Calculated properties

CCSD(T)//ωB97X-D3(BJ) run on electron-attachment-induced cleavage of vapor-phase CH2F2 into neutral CHF2 and the atomic hydrogen anion (remark: not checked against measurements) finished: thermochemical threshold energy at 0 K = 3.60 eV
ωB97M-V//r2SCAN+rVV10 run on H-covered Si(110), reaction GeH2(g) + H* → GeH3* (insertion in a surface bond) at a surface Si atom, 1.25 nm² cell (remark: not checked against measurements) finished: activation barrier (from the adsorbed state) = 0.29 eV, transition-state energy (relative to the separated reactants) = -0.38 eV, reverse barrier = 1.56 eV
transition-state theory on r2SCAN+rVV10 run on a-Si3N4 slab terminated by NH2 (4.3 nm⁻²) and NH (4.3 nm⁻²), reaction N-H* + HfCl4 → N-HfCl3* + HCl at a full inhibitor layer of butanoic acid (bound by nPrCOOH + NH2* → C4H7O2* + NH3; 4.3 per nm²), 1.16 nm² slab cell, gas phase at 10 Pa (remark: not checked against measurements; from a constrained structure, not a true saddle; its edge-sharing tetrahedra may be unusually reactive; one patch of a glass that a learned potential made; the slab has a lower form; the true top may be higher; with estimated vibrations) finished: log10 of the net rate per site in s⁻¹, ignoring competing reactions (150 °C) = -4.5, log10 of the net rate per site in s⁻¹, ignoring competing reactions (250 °C) = -3.8, log10 of the net rate per site in s⁻¹, ignoring competing reactions (350 °C) = -3.5
PBEsol ΔSCF on r2SCAN+rVV10 geometries run on α-cristobalite SiO2(101) with 4.9 Q³ silanols/nm², Al atom (bonded to Cl, and to O of the surface) of intact adsorbed AlCl, surface coverage 0.61 nm⁻² (remark: not checked against measurements; at best metastable, as a reacted form is lower) finished: core-level Al 2p3/2 binding-energy shift (relative to Al bonded to Cl in gaseous aluminium monochloride) = -1.98 eV
r2SCAN meta-GGA run on ZrHfO4 (space group #7), W at the Hf position, spin magnetic moments of 1 and 0 μB in charge states -3 and -4, respectively (remark: one charge would lose its carrier to a band) finished: mass-weighted displacement ΔQ between the charge states (-3/-4) = 7.20 amu^½ Å, largest displacement of an atom between the charge states (-3/-4) = 0.45 Å
RPBE//rev-vdW-DF2 run on surface reaction CHCHCHCHCHO(ads) + O(ads) → CHCHCCHCHO(ads) + OH(ads) on Cu(111) finished: activation barrier from the separately adsorbed reactants = 0.80 eV
ωB97X-D3(BJ) run on gaseous SnCl3(NEt2)⁻, doublet, anion of: trichloro(diethylamido)tin finished: Hirshfeld charge on the Sn atom = 0.39 e, least positive Hirshfeld charge on one Cl atom = -0.37 e, most positive Hirshfeld charge on one Cl atom = -0.30 e, Hirshfeld charge on the diethylamido ligand = -0.35 e, Hirshfeld spin population on the Sn atom = 0.45, lowest Hirshfeld spin population on one Cl atom = 0.07
HSE06-D3(BJ)//r2SCAN+rVV10 run on amorphous HfO2 with 6.7 OH per nm², reaction O-[C3H9Si]* + Ru(EtCp)2 → O-Ru(EtCp)* + [C3H9Si]EtCp (Ru(EtCp)2 = bis(ethylcyclopentadienyl)ruthenium) at a full inhibitor layer of (dimethylamino)trimethylsilane (bound by SiMe3(NMe2) + H* → SiC3H9* + C2H7N; 2.5 per nm²), less one molecule per cell,, 1.19 nm² cell (remark: not checked against measurements; a higher saddle may lie on the way; an unconfirmed saddle; one patch of a glass that a learned potential made) finished: transition-state energy (relative to the separated reactants) = 3.57 eV, activation barrier (from the adsorbed state) = 4.82 eV
r2SCAN-D4/SMD//B3LYP-D4 run on the aqueous cleavage of the Si-N bond of SiF3-N(SiH3)2 (a cluster model of silicon nitride) by water (helped by H3PO4), 3 further explicit waters, etchant at 1 mol/L, associative path (remark: this method missed its lab check) finished: Gibbs energy of the fourth transition state relative to the separated reactants (Si-N breaks, 25 °C) = 10.3 kJ/mol, Gibbs energy of the product complex relative to the separated reactants (25 °C) = -16.6 kJ/mol
r2SCAN-D4//ωB97X-D3(BJ) run on pre-reaction adduct for gas-phase formation of Al(OSiH2OSiH2OH)(CH3)2 and CH4 from Al(CH3)3 and HOSiH2OSiH2OH, singlet; path: proton relay through the neighboring OH; second reactant: a molecular model of a pair of neighbouring silanols; surface modeled: silica (remark: not checked against measurements) finished: enthalpy at 298 K relative to the separated reactants = -80.1 kJ/mol
r2SCAN meta-GGA run on Hf (space group P63/mmc), P on Hf's site at the I2 stacking fault on (0001) finished: distance from P to its nearest atom (on the site nearest the fault plane) = 3.02 Å, distance from P to its nearest atom (far from the fault) = 3.045 Å, relaxation volume (far from the fault) = -13.6 Å³
PBE0-D3(BJ) on r2SCAN+rVV10 geometries run on amorphous SiO2 with one OH group to six Si (modelled as Si36O75H6), reaction Si-O + H2O → Si-OH + H-O of one molecule with one Si-O bond, at one 1.63 Å bond picked for a low transition state, with the attacked Si bonded to 4 O, and the leaving O to 2 Si at an angle of 138° to the bond (remark: not checked against measurements; the glass is a bond-switching model) finished: energy of the molecule beside the bond before it reacts (relative to the free gas and the empty glass) = -0.33 eV
RPBE//rev-vdW-DF2 run on elementary step CH2CC* + * → CHCC* + H* on W(110) finished: activation barrier from the adsorbed reactant = 0.94 eV
harmonic transition-state theory on rev-vdW-DF2 run on the reaction COH* → OH* + C* on Rh(211) (remark: this method missed its lab check on barriers) finished: log10 of the forward rate constant in s⁻¹ (200 °C) = 3.1, log10 of the forward rate constant in s⁻¹ (300 °C) = 4.7, log10 of the forward rate constant in s⁻¹ (400 °C) = 5.9, log10 of the backward rate constant in s⁻¹ (300 °C, per site at unit coverages) = 0.1
transition-state theory on optB88-vdW//r2SCAN+rVV10 run on amorphous Ta2O5 with 4.7 OH per nm², tetraisopropoxohafnium adsorbed, 1.27 nm² cell (remark: not checked against measurements; one patch of a glass that a learned potential made; the adsorbed molecule has a nearly broken bond; the slab has a lower form) finished: Arrhenius activation energy of molecular desorption (250 °C) = 2.86 eV, log10 of the rate constant of molecular desorption in s⁻¹ (150 °C) = -9.0, log10 of the rate constant of molecular desorption in s⁻¹ (250 °C) = -2.5, log10 of the rate constant of molecular desorption in s⁻¹ (350 °C) = 1.9, log10 of the rate constant of molecular desorption in s⁻¹ (450 °C) = 5.1
r2SCAN meta-GGA run on reduced-density amorphous InGaZnO4 (ρ = 4.75 g cm⁻³), Zn atom (bonded to 4 O; 3.70 Å from the defect) at an O vacancy (charge +2; the missing O was bonded to 2 In and 2 Zn; nearest metals Zn at 1.9 Å, Zn at 2.3 Å, In at 2.3 Å, In at 3.0 Å and Zn at 3.3 Å) (remark: such values missed their lab check; a learned potential made the glass; the structure isn't a minimum in HSE06; includes a lasting rearrangement of the glass) finished: quadrupole coupling C_Q of ⁶⁷Zn = 24.5 MHz, field-gradient asymmetry η = 0.22
LAK on r2SCAN geometries run on amorphous In-Ga-Zn oxide (In:Ga:Zn = 4:1:1), O atom (bonded to 1 Ga and 3 Zn; 2.95 Å from the defect) at an O vacancy (charge 0; the missing O was bonded to 1 In, 1 Ga and 2 Zn; nearest metals Ga at 1.6 Å, In at 1.7 Å, Zn at 2.4 Å, Zn at 2.5 Å and Zn at 3.5 Å) (remark: such values missed their lab check; a learned potential made the glass; the sign means little, as η is near 1) finished: quadrupole coupling C_Q of ¹⁷O = 1.59 MHz
r2SCAN-D4/SMD//B3LYP-D4 run on the aqueous cleavage of the Si-Si bond of Si(SiH3)(CH3)(OH)-SiH3 (a cluster model of silicon with carbon) by F⁻, 3 further explicit waters, etchant at 1 mol/L, associative path (remark: this method missed its lab check) finished: Gibbs energy of the product complex relative to the separated reactants (25 °C) = -62.9 kJ/mol
r2SCAN+rVV10//rev-vdW-DF2 run on the reaction CH3CH2C(O)CHCCHCH* + O* → CH3CH2C(O)CHCCHC* + OH* on Ir(211) (remark: the same calculation in rev-vdW-DF2 missed its lab check) finished: activation barrier from the separately adsorbed reactants = 1.66 eV
PBEsol on HSE06 geometries run on HfO2/SiO2 on (001) Si0.75Ge0.25 coherently strained to silicon, interstitial H (charge -1; 2.2 Å into the amorphous SiO2 from the Si0.75Ge0.25/SiO2 interface at the channel's upper face; nearest its centre are H at 0.0 Å, Si at 1.5 Å and O at 2.5 Å) in a stack (remark: atoms' shifts narrowly missed their lab check; one small model of the interface; the alloy is an ordered stand-in; includes a wider rearrangement of the stack; atoms move off their sites) finished: initial-state O 1s binding-energy shift caused by the defect (one atom 3.2 Å from the defect's centre) = -0.06 eV, initial-state Si 2p binding-energy shift caused by the defect (one atom 3.4 Å from the defect's centre) = -0.16 eV, initial-state O 1s binding-energy shift caused by the defect (one atom 3.5 Å from the defect's centre) = 0.02 eV, initial-state Si 2p binding-energy shift caused by the defect (one atom 3.5 Å from the defect's centre) = -0.01 eV, initial-state Si 2p binding-energy shift caused by the defect (one atom 3.9 Å from the defect's centre, the lower in value of 2 sorts there) = -0.01 eV, initial-state Si 2p binding-energy shift caused by the defect (one atom 3.9 Å from the defect's centre, the higher in value of 2 sorts there) = 0.07 eV
RPBE ΔSCF on r2SCAN+rVV10 geometries run on pristine (010) facet of Pnma NiSi (smallest lattice constant b), C atom (bonded to 3 H and C; one of 2 alike) of intact adsorbed HNEt2, surface coverage 0.89 nm⁻² (remark: not checked against measurements; the thin slab distorts; the surface is metastable, as it has a lower form; the hole is probably overscreened in this small cell) finished: core-level C 1s binding-energy shift (relative to C bonded to 3 H and C in gaseous HNEt2, after adding the adsorbate-free surface's work function) = -0.52 eV
r2SCAN meta-GGA run on amorphous In-Ga-Zn oxide (In:Ga:Zn = 1:1:4), Zn atom (bonded to 4 O; 2.53 Å from the defect) at an O vacancy holding two H (charge +2; as one H on metal and a hydroxyl; the missing O was bonded to 1 In and 3 Zn; nearest metals Zn at 1.9 Å, Zn at 2.0 Å, Zn at 2.4 Å, In at 2.6 Å and Ga at 3.1 Å) (remark: such values missed their lab check; a learned potential made the glass) finished: quadrupole coupling C_Q of ⁶⁷Zn = -30.9 MHz, field-gradient asymmetry η = 0.39
r2SCAN meta-GGA run on alpha-quartz GeO2 (space group #152), Si at the Ge position, charge 0, atom: Ge with 4 O at 1.74 to 1.76 Å, 3.1 Å from the defect finished: Bader charge of Ge (ground state) = 2.53 e, change in the Bader charge of Ge (from the perfect crystal) = 0.01 e
r2SCAN+rVV10 run on monoclinic HfO2 (P21/c) alloyed with Si and Ce at 6.25% and 6.25% of the metal sites, respectively, stress-free, Hf28Si2Ce2O64 SQS supercell, one configuration finished: effective coordination number of O = 3.0, mean bond length of O = 2.074 Å
RPBE//rev-vdW-DF2 run on the reaction Mo(HCl)(NH2)Cl* → Mo(NH2)Cl* + HCl* on Mo/N-terminated β-Mo2N(001) (remark: only an estimate, as no saddle converged) finished: activation barrier from the adsorbed reactant = 0.13 eV
r2SCAN+rVV10//rev-vdW-DF2 run on the reaction Ru(CH2CHCH2)(CH2CHCH)(cod)* → Ru(CH2CHCH2)(cod)* + CH2CHCH* on Ru(0001), cod: 1,5-cyclooctadiene (remark: the same calculation in rev-vdW-DF2 missed its lab check) finished: activation barrier from the adsorbed reactant = 0.73 eV
harmonic transition-state theory on optB88-vdW//rev-vdW-DF2 run on the reaction CH2CHC* → CHCHC* + H* on Mo(110) (remark: the same calculation in rev-vdW-DF2 missed its lab check on barriers) finished: log10 of the forward rate constant in s⁻¹ (200 °C) = 9.5, log10 of the forward rate constant in s⁻¹ (300 °C) = 10.2, log10 of the forward rate constant in s⁻¹ (400 °C) = 10.7, log10 of the backward rate constant in s⁻¹ (300 °C, per site at unit coverages) = 5.3
TASK run on interstitial H near the interface of HfO2 on Si(001), 3.7 Å into the Si from interface 1, the upper (001) face of Si against HfO2, bonded to 2 Si at charge +1, bonded to 1 Si at charge -1 (remark: one site in one model; its depth differs with its charge; the same calculation in HSE06 missed its lab check) finished: effective correlation energy U (charge 0) = 0.08 eV
transition-state theory on rev-vdW-DF2//r2SCAN+rVV10 run on bare TiN(100), tetrakis(dimethylamido)hafnium adsorbed on a full inhibitor layer of acetic acid (bound by AcOH → C2H3O2* + ½ H2; 5.6 per nm²), 1.78 nm² cell, gas at 10 Pa (remark: not checked against measurements; its electronic state is in doubt; with estimated vibrations) finished: log10 of the equilibrium fractional coverage by the intact molecule, ignoring reactions (250 °C) = -12.0
GGA-PBEsol run on wurtzite AlN with Si on 6.25% of the cation sites and compensating vacancies on 2.08% of the cation sites, (0001) film at +2% biaxial strain, one quasi-random Al44Si3N48 cell, single domain (remark: the same calculation in r2SCAN+rVV10 missed its lab check) finished: piezoelectric constant d33,f of a clamped film (along its normal) = 7.08 pm/V
HSE06 hybrid DFT run on monoclinic Ga2O3, F at the O position complexed with an O-site vacancy, ground-state configuration in each charge state (remark: the pair may not be bound; not checked against measurements) finished: relaxation volume (charge +3, Fermi level at the valence band top) = 4.9 Å³, relaxation volume (charge +3, Fermi level at the conduction band bottom) = 27.1 Å³, slope of the formation energy with tensile biaxial strain in the (001) plane (charge +3, Fermi level at the valence band top) = -4 meV/%, slope of the formation energy with tensile strain under uniaxial stress along [100] (charge +3, Fermi level at the valence band top) = 47 meV/%
HSE06 hybrid DFT run on sinoite (Si2N2O), Si-site vacancy, charge -1, spin 1/2, about C1 symmetry, nucleus: O with 2 Si at 1.63 to 1.81 Å, 3.05 Å from the atom with the most spin (remark: this charge is never the stable one) finished: principal ¹⁷O hyperfine value (smallest in size) = -4.45 MHz, principal ¹⁷O hyperfine value (middle in size) = -4.48 MHz, principal ¹⁷O hyperfine value (largest in size) = -10.8 MHz, core-polarization part of the isotropic ¹⁷O hyperfine coupling = 1.47 MHz